Simulation summary

B2GP-PLYP-D3(BJ)//ωB97X-D3(BJ) predicts that the gas-phase dissociation HOCO → C(OH) + O (parent molecule: hydroxyformyl radical) (remark: not checked against measurements) has a bond dissociation energy (BDE) at 0 K of 6.56 eV. ωB97M-V//ωB97X-D3(BJ) gives the gas-phase dissociation Me2C=CH2 → CH3C(CH2)2 + H (parent molecule: isobutene) (remark: not checked against measurements) a bond dissociation energy (BDE) at 0 K of 3.76 eV. r2SCAN-D4//ωB97X-D3(BJ) predicts that F atom loss from gaseous C2F5I to form CF2ICF2 (parent molecule: pentafluoroiodoethane) (remark: not checked against measurements) has a bond dissociation energy (BDE) at 0 K of 5.05 eV. PBE0-D3(BJ)//ωB97X-D3(BJ) predicts that H atom loss from gaseous SiH(OSiH3) to form Si(OSiH3) (remark: not checked against measurements) has a bond dissociation energy (BDE) at 0 K of 2.98 eV. r2SCAN-D4//ωB97X-D3(BJ) predicts that the gas-phase dissociation SbH2(SiMe3) → SbH(SiMe3) + H (remark: not checked against measurements) has a bond dissociation energy (BDE) at 0 K of 2.72 eV. ωB97M-V//ωB97X-D3(BJ) gives vapor-phase SiCl2(OH2) splitting into neutral SiCl2 and H2O fragments (remark: not checked against measurements) a bond dissociation energy (BDE) at 0 K of 0.47 eV. r2SCAN-D4//ωB97X-D3(BJ) predicts that the gas-phase dissociation MoO2Me → MoO2 + CH3 (remark: not checked against measurements) has a bond dissociation energy (BDE) at 0 K of 2.90 eV. r2SCAN-D4//ωB97X-D3(BJ) gives the gas-phase dissociation RuBr2 → RuBr + Br (remark: not checked against measurements; includes a large, rough spin-orbit shift) a bond dissociation energy (BDE) at 0 K of 3.62 eV. r2SCAN-D4//ωB97X-D3(BJ) gives O atom loss from gaseous IrOF4 to form IrF4 (remark: not checked against measurements) a bond dissociation energy (BDE) at 0 K of 3.04 eV. r2SCAN-D4//ωB97X-D3(BJ) gives the gas-phase dissociation RuCpMe(CO)2 → RuCpMe(CO) + CO (remark: not checked against measurements) a bond dissociation energy (BDE) at 0 K of 2.38 eV. r2SCAN-D4//ωB97X-D3(BJ) predicts that Cl atom loss from gaseous CCl2Br to form CClBr (remark: not checked against measurements) has a bond dissociation energy (BDE) at 0 K of 3.09 eV. ωB97M-V//ωB97X-D3(BJ) predicts that vapor-phase MoCl(CO)2 splitting into neutral MoCl(CO) and CO fragments (remark: not checked against measurements; a ground state's spin is unsure) has a bond dissociation energy (BDE) at 0 K of 1.16 eV. ωB97M-V//ωB97X-D3(BJ) gives the gas-phase dissociation SiMe3(NiPr2) → SiMe3 + NiPr2 (remark: not checked against measurements) a bond dissociation energy (BDE) at 0 K of 4.03 eV. CCSD(T)//ωB97X-D3(BJ) gives the gas-phase dissociation MnOCl → MnO + Cl (remark: not checked against measurements) a bond dissociation energy (BDE) at 0 K of 3.72 eV. ωB97M-V//ωB97X-D3(BJ) predicts that the gas-phase dissociation Ta(NtBu)H2 → Ta(NtBu)H + H (remark: not checked against measurements; a ground state's spin is unsure; spin-contaminated; lacks the spin-orbit correction) has a bond dissociation energy (BDE) at 0 K of 3.37 eV. CCSD(T)//ωB97X-D3(BJ) gives the gas-phase dissociation YCl2(OEt) → YCl2 + OEt (remark: not checked against measurements; a structure keeps a stray imaginary mode) a bond dissociation energy (BDE) at 0 K of 5.16 eV.